Calculated properties

Formula	Space group	System	Functional	Remark	Calculated smallest direct gap [eV]	experimental value
TiO2	P6222	-4.5% biaxial strain in the (11-20) plane	HSE06	-	5.314	unstrained TiO2 (anatase, I41/amd): smallest direct gap 3.5 eV
Sb2SSeTe	R3m	-	GW (G₀W₀@PBE)	doubtful: the step to a band edge, which was taken from another method's bands, may not hold here	0.285	-
Al5InTe3Se3	-	2D sheet, +2% biaxial strain in its plane	LDA	-	1.695	-
BaPbSn2O6	Pmm2	-	PBE0@PBE	-	4.109	-
trigonal GaAl2As3	No. 156	on the lattice of GaAl2P3	PBE+D3	-	1.725	-
wurtzite MgTe	-	+3% biaxial strain in the (10-10) plane	GW (G₀W₀@PBE)	-	3.352	unstrained MgTe (β, wurtzite, P63mc): band gap 3.49 eV (direct)
In2AlAs2Sb	P3m1	-	B3LYP	doubtful: the run may have ended in a false, metastable or unconverged electronic or spin state	0.418	-
trigonal BPO4	No. 152	at 15 GPa	GGA-PBEsol	-	8.019	-